Al(iPr-amd) adsorbed on Al/Co-terminated CoAl(110), iPr-amd: N,N'-diisopropylacetamidinate by rev-vdW-DF2 -> minimum adsorbate–surface Al–Co distance 2.43 Å, shortest Al(adsorbate)–Al(surface) bond length 2.83 Å, aluminum–carbon bond length in the adsorbate 2.37 Å, max. C-C bond length (adsorbate) 1.53 Å, longest Al-N bond length in the adsorbate 1.96 Å, longest C-N bond length in the adsorbate 1.46 Å